Computed values

HSE06 ΔSCF on r2SCAN+rVV10 geometries run on bare Si(100) in the p(2×2) buckled-dimer reconstruction, surface Si atom (bonded to 3 Si, and to Cl of the adsorbate; 0.4 Å below the adsorbate-free surface's top heavy atom; one of 2 alike) beside intact adsorbed GaCl3, 0.85 nm⁻² coverage (remark: its lab check passed, but had no case like this; partly dissociated, with a bond stretched by over 18%; at best metastable, as a reacted form is lower) finished: Si 2p3/2 BE (vs. E_vac of the adsorbate-free surface, one-point calibration to experiment) = 105.03 eV, ΔE_B(Si 2p3/2) relative to the substrate line = 0.73 eV
r2SCAN ΔSCF on r2SCAN+rVV10 geometries run on α-cristobalite SiO2(101) with 4.9 Q³ silanols/nm², Si atom (in C4H12NSi; bonded to 2 H and N, and to O of the surface) of the adsorbed product of the step O-H* + SiH2(NEt2)2 → O-SiH2(NEt2)* + HNEt2, 0.61 nm⁻² coverage (remark: its lab check passed, but had no case like this; the product may have lower forms) finished: Si 2p3/2 BE (vs. E_vac of the adsorbate-free surface, one-point calibration to experiment) = 107.43 eV, ΔE_B(Si 2p3/2) relative to the substrate line = -1.22 eV, initial-state contribution to the Si 2p3/2 core-level shift relative to the substrate peak = -1.03 eV, final-state term of ΔE_B(Si 2p3/2) relative to the substrate peak = -0.19 eV